According to dielectric-dependent r2SCAN hybrid on r2SCAN geometries, B_Si at the C-core Lomer edge dislocation in silicon carbide (SiC) (F-43m) (Burgers vector 1/2⟨110⟩, line along ⟨110⟩, glide plane (001), core structure: 5/7 ring, one defect per 12.3 Å of line) (remark: the same calculation in r2SCAN missed its lab check in Si; the crystal between the cell's cores is strongly sheared) has a defect–dislocation binding energy at midgap E_F, q = 0 at the core and q = -1 in the bulk, positive for attraction of 1.17 eV.